PBE+D3 gives Al2Ga3PSb3As (space group Cm) (remark: doubtful: it includes the strain energy of another functional's geometry) a ΔE_mix vs. Cm Ga3Al2PAs4 and Cm Ga3Al2PSb4 of 1.903 meV per atom.